formula	space group	system	theory	remark	result
CuFeHf₂	Fm3̄m, No. 225	-	r2SCAN	-	lowest optical phonon frequency at Γ (imaginary shown as negative) 138.9 cm-1
AlIn₂Sc	I4̄m2, No. 119	-	HSE06	-	lowest optical phonon frequency at Γ (imaginary shown as negative) 80.43 cm-1
RuScMg	P6̄2m, No. 189	-	MACE-MPA-0 (machine-learned potential)	-	enthalpy of formation -0.24 eV atom⁻¹
Ni₂PdRhGe₂	P4mm, No. 99	-	HSE06	-	near-Fermi-level density of states (DOS, window half-width ≈ 0.2 eV) 0.254 states/eV per atom
Ir₂ZrAs₂	I4/mmm, No. 139	-	TPSS	-	near-Fermi-level density of states (DOS, window half-width ≈ 0.2 eV) 0.429 states/eV per atom
L21 InPd₂Gd	-	+2% biaxial strain in the (001) plane	r2SCAN	-	near-Fermi-level density of states (DOS, window half-width ≈ 0.2 eV) 0.550 states/eV per atom; mean Fermi velocity ⟨vF⟩ 6.331 10⁵ m/s; spin polarization near EF 1.07 %; highest spin moment of any atom 7.119 μB; ΔE vs. the undeformed cell 5.235 meV per atom; mean in-plane normal stress in the tension-positive convention 2.291 GPa
BeZnCdTe3	Cc	-	HSE06	-	volume 28.3 Å³ per atom
WMo5Al2	P-4m2	-	r²SCAN+D3(BJ)+SOC	-	calculated Eg 0.00 eV
ordered In₀.₂₅Al₀.₇₅P₀.₂₅Sb₀.₇₅	R3m, No. 160	-3% uniaxial strain along [11-20]	optPBE-vdW	without LO-TO splitting	highest phonon wavenumber at q = 0 (without LO–TO splitting) 405 cm-1
ZrLi₂AgNaO₄	Cm, No. 8	-	SG4	-	average electron effective mass 0.57 m_e
cubic Ti₂MgO₄	-	+2% biaxial strain in the (110) plane	GFN1-xTB (tight binding)	-	volume 9.4 Å³ per atom
AgLaBaO₄	I4mm, No. 107	-	OFR2	-	near-Fermi-level density of states (DOS, window half-width ≈ 0.2 eV) 0.249 states/eV per atom
Sn2Si3C4Ge	P3m1	-	r2SCAN	without LO-TO splitting	highest phonon wavenumber at q = 0 (without LO–TO splitting) 819 cm-1
CaRb₂Cl₂I₂	I4/mmm, No. 139	-	MACE-MPA-0 (machine-learned potential)	without LO-TO splitting	highest phonon wavenumber at q = 0 (without LO–TO splitting) 242 cm-1
GaCoSr	P4/nmm, No. 129	-	PBEsol	-	C33 24.92 GPa; C44 21.99 GPa; direction-averaged Drude plasma frequency 1.802 eV; ab-plane unscreened plasma frequency 1.603 eV; Drude plasma frequency for light polarized along c 2.143 eV; direction-averaged resistivity scaling figure of merit (ρ0λ) 45.01 10⁻¹⁶ Ω m²
TaW3Ru2	Cmm2	-	HSE06	-	volume 15.4 Å³ per atom
ZnPb₂I₆	P3̄1m, No. 162	-	PET-OMAD-S+D3(BJ) (machine-learned potential)	-	Hill shear modulus 7.32 GPa; E_VRH 19.46 GPa; C11 33.81 GPa; C12 14.01 GPa; C13 12.06 GPa; C33 28.15 GPa
Pb3SeTe2	Immm	+1% biaxial strain in the (001) plane	LC-ωPBE	-	calculated Eg (direct) 4.365 eV
WTa₄	R3̄m, No. 166	-	r²SCAN+rVV10	-	volume 17.5 Å³ per atom
YTeI	Pmmn, No. 59	-	r²SCAN+D3(BJ)	-	volume 38.3 Å³ per atom
Ag2Cu	I4/mcm	-	rMS-RPBEl	-	enthalpy of formation 0.11 eV atom⁻¹
Y₃In₂Sc₂N₇	R3m, No. 160	-	r2SCAN	-	volume 13.1 Å³ per atom
ilmenite lithium niobate	-	+0.5% biaxial strain in the (0001) plane	r2SCAN	-	strain perpendicular to the (0001) plane -0.149 %
ordered Mg₀.₅Zn₀.₂₅Cd₀.₂₅Te	Pm, No. 6	+2.4% biaxial strain in the (001) plane	PBEsol	without LO-TO splitting	highest phonon wavenumber at q = 0 (without LO–TO splitting) 248 cm-1